DFT results

When P42/mnm TaO2(110) on P-3m1 La2O3(01-11) is calculated with r2SCAN+rVV10 with HSE06 band edges (remark: this method failed a lab check: a barrier's change between two metals on one substrate), the electron barrier is 1.41 eV and the hole barrier is 3.87 eV.
We ran HSE06 on (111)-oriented TiSi contact on (001)-oriented silicon, with aluminum substituted for silicon at the interface (1.12×10¹⁴ per cm²) (remark: an idealized interface; the same calculation in r2SCAN failed its lab check) and found that its electron barrier is 0.56 eV and its hole barrier is 0.59 eV.
We ran r2SCAN with HSE06 band edges on Zr5Si3 on Si(001), with segregated In (remark: this method failed its lab check) and found that its electron barrier is 0.32 eV and its hole barrier is 0.80 eV.
When carbon replacing silicon at the interface between CoSi2(110) and Si(110) (1.59×10¹⁴ per cm²) is calculated with HSE06 (remark: another sort of site lies lower; a lone dopant may differ; an idealized interface; the same calculation in r2SCAN failed its lab check), the electron barrier is 0.47 eV and the hole barrier is 0.68 eV.
When a NbAu2/4H-SiC (000-1) Schottky contact is calculated with r2SCAN with HSE06 band edges (remark: this method failed its lab check), the electron barrier is 1.44 eV and the hole barrier is 1.70 eV.
When cubic PrB6 (111)/hexagonal InGaO3 (0001) is calculated with r2SCAN+rVV10 with HSE06 band edges (remark: this method failed a lab check: a barrier's change between two metals on one substrate; 4f levels left out), the electron barrier is -0.46 eV and the hole barrier is 3.76 eV.
We ran r2SCAN+rVV10 with HSE06 band edges on orthorhombic FeAl3Si2 (001)/tetragonal BaHfN2 (001) (remark: this method failed a lab check: a barrier's change between two metals on one substrate) and found that its electron barrier is 0.10 eV and its hole barrier is 2.04 eV.
When P4/nmm InBi(001) on Pna21 ZnSiN2(100) is calculated with r2SCAN+rVV10 with HSE06 band edges (remark: this method failed a lab check: a barrier's change between two metals on one substrate), the electron barrier is 2.72 eV and the hole barrier is 2.16 eV.
We ran r2SCAN+rVV10 with HSE06 band edges on orthorhombic ScSi (111)/trigonal ZrS2 (0001) (remark: this method failed a lab check: a barrier's change between two metals on one substrate) and found that its electron barrier is 0.24 eV and its hole barrier is 1.43 eV.
We ran r2SCAN+rVV10 with HSE06 band edges on hexagonal MoC (10-11)/orthorhombic CuSbS2 (001) (remark: this method failed a lab check: a barrier's change between two metals on one substrate) and found that its electron barrier is 0.87 eV and its hole barrier is 0.77 eV.
When a TaB2/diamond (111) Schottky contact is calculated with r2SCAN with HSE06 band edges (remark: this method failed its lab check), the electron barrier is 4.19 eV and the hole barrier is 1.10 eV.
When cubic AcH2 (110)/chalcopyrite MgGeP2 (001) is calculated with r2SCAN+rVV10 with HSE06 band edges (remark: this method failed a lab check: a barrier's change between two metals on one substrate), the electron barrier is 0.54 eV and the hole barrier is 1.55 eV.